Calculated properties

- BaV3O8 (P21/m), (001) surface, ending in O over Ba: r2SCAN+U γ_surf 0.48 J/m^2